DFT results

With PET-MAD-S 1.6 (machine-learned potential), we obtain for Na4BrF3 (No. 221) (remark: doubtful: the cell and its end members may not have kept one structure) an energy of mixing from NaF and NaBr in the Fm-3m structure of 226.0 meV/atom.